DFT results

| compound | case | theory | remark | result |
|---|---|---|---|---|
| clean Ir(111) | F atom (bonded to Ir of the surface) of adsorbed atomic F, coverage 0.98 per nm² | r2SCAN ΔSCF on r2SCAN+rVV10 geometries | its lab check passed, but had no case like this | F 1s core-level binding energy (CLBE, Fermi-level reference, aligned to one measured peak) 681.76 eV |
| reaction ReOCl2(g) + e⁻ → ReCl2⁺(g) + O⁻(g) + e⁻ | - | r2SCAN-D4//ωB97X-D3(BJ) | not checked against measurements | thermochemical reaction threshold ΔE(0 K) 13.96 eV |
| SiF2/TiSi2(021) adsorption system (C49 phase, Si outermost layer, axes ordered a < c < b) | - | r2SCAN+rVV10//rev-vdW-DF2 | the same calculation in rev-vdW-DF2 missed its lab check | energy of adsorption (negative = exothermic) -2.39 eV; ΔE_form with HF, SiH4 and H2 gases as the energy reference -3.25 eV |
| subsurface interstitial F under the Ru(0001) surface | the most weakly bound atom of an adsorbed layer of 10.5 F atoms/nm² (6 per cell), with the others left on the surface, most stable site 2.15 to 4.3 Å deep | rev-vdW-DF2 | - | F vibrational frequency (lowest of three modes, frozen lattice) 447 cm-1; middle of three vibrational eigenfrequencies with only the F atom free to move 450 cm-1; F local vibrational mode (LVM) frequency, highest of three, host frozen 581 cm-1 |